DFT results

formula	space group	theory	mean vibrational wavenumber of the Mg sublattice [cm-1]	mean vibrational wavenumber of the Mn sublattice [cm-1]	mean vibrational wavenumber of the P sublattice [cm-1]	mean vibrational wavenumber of the O sublattice [cm-1]
monoclinic MnMgP2O7	C2	r2SCAN+U	313	176	647	524